First-principles data

| Formula | Case | Theory | Shortest C–Ru bond length between adsorbate and surface [Å] | Longest carbon-carbon bond length in the adsorbate [Å] |
|---|---|---|---|---|
| CCHCCHCHCC adsorbed on Ru(0001) precovered with 7.9 O per nm² | 1.02 nm² cell | rev-vdW-DF2 | 1.96 | 1.45 |